First-principles data

Calculations on the etch step (*Si)3SiH + HBr(g) → (*Si)3SiBr + H2(g) (HBr replacing H) on Si(111), with one H on each top Si atom (1.15 nm² cell) with transition-state theory on ωB97M-V//r²SCAN+rVV10 (remark: r2SCAN+rVV10 missed its lab check on barriers) yield a log10 of the gas-surface reaction rate per open site in s⁻¹ at 1 Torr and 25 °C, gas phase as the initial state of -18.8, a log10 of the gas-surface reaction rate per open site in s⁻¹ at 1 Torr and 250 °C, gas phase as the initial state of -9.4, a log10 of the gas-surface reaction rate per open site in s⁻¹ at 1 Torr and 600 °C, gas phase as the initial state of -4.3 and a log10 of the unimolecular rate constant in s⁻¹ at 25 °C, adsorbed state to transition state of -11.1.

With transition-state theory on HSE06-D3(BJ)//r²SCAN+rVV10 with a ωB97M-V cluster correction, we obtain for the etch step (*O)2SiF2 + H(g) → (*O)SiHF2 + *O• (H• breaking the Si-O back bond, from the Si side; once the site has reacted with 1 HF) on α-cristobalite SiO₂(101) slab with a surface concentration of 4.9 F atoms per nm² (1.63 nm² cell) (remark: r2SCAN+rVV10 missed its lab check on barriers; semilocal DFT tends to lower or remove radicals' barriers) a log10 of the gas-surface reaction rate per open site in s⁻¹ at 1 Torr and 25 °C, gas phase as the initial state of -41.9, a log10 of the gas-surface reaction rate per open site in s⁻¹ at 1 Torr and 250 °C, gas phase as the initial state of -21.7 and a log10 of the gas-surface reaction rate per open site in s⁻¹ at 1 Torr and 600 °C, gas phase as the initial state of -11.1.